Simulation summary

hybrid DFT (HSE06) predicts that Mg4LaAl3 (P4/mmm) (-3% biaxial strain in the (100) plane) has a V/N of 23.2 Å³/atom.